Computed values

| Crystal | System | Functional | Remark | log10 of the permeability coefficient in mol/(m·s·Pa) at infinite dilution and 25 °C, median over 5 simulation cells |
|---|---|---|---|---|
| a-TiO2 | one H2O molecule | transition-state theory on PBE0-D3(BJ) on r2SCAN+rVV10 geometries | not checked against measurements; a learned potential made the glass; may hold only below about 10^1 Pa; for the intact gas, which may also react with the glass; uncertain by an order of magnitude or more; a real film may be far more permeable; in some cells the gas reacts beyond the saddle, or a lower path may be missing, or the gas only turns or shifts at the saddle | -42.8 |